DFT results

compound; symmetry; theory; calculated band gap [eV]
ZnGeTe2; R-3m; SCAN; 0.00